First-principles data

## 211 MAX phase Ta2AlC, Ti on the Ta site (Ti_{Ta}), 1 in 16
r2SCAN results
lattice constant a: 3.072 Å
lattice constant c: 13.92 Å
mean distance from the doped site to its 3 nearest neighbours: 2.136 Å
change in volume per atom: -0.263 %